With r2SCAN+D3(BJ), we obtain for SiBr2Cl [C2/m] (at 1 GPa) a softest optical mode frequency at q = 0 (negative if unstable) of 28.95 cm^-1.
Calculations on LaCo4Al3 [R-3m, rhombohedral] (at the lattice parameters of LaPt4Al3) with r2SCAN yield a softest optical mode frequency at q = 0 (negative if unstable) of 31.32 cm^-1.
With HISS, we obtain for ordered CuIn0.5Ga0.5S2 [I-4, tetragonal] a softest optical mode frequency at q = 0 (negative if unstable) of 78.56 cm^-1.
With PBEsol, we obtain for Zr6ScGa2N3 [C2/m, monoclinic] a softest optical mode frequency at q = 0 (negative if unstable) of 57.09 cm^-1.
With PBEsol, we obtain for chalcopyrite copper indium selenide [I-42d, tetragonal] (+1.6% equibiaxial strain in (110)) a softest optical mode frequency at q = 0 (negative if unstable) of 58.35 cm^-1.
Calculations on KCaScF6 [P-6, hexagonal] with HSE06 yield a softest optical mode frequency at q = 0 (negative if unstable) of 70.01 cm^-1.
With PBEsol, we obtain for Na2NiO2 [P-3m1, trigonal] a softest optical mode frequency at q = 0 (negative if unstable) of 118.7 cm^-1.
With r2SCAN, we obtain for Ba2MnTeO6 [Fm-3m, cubic] (remark: not the ground state) a softest optical mode frequency at q = 0 (negative if unstable) of 116.1 cm^-1.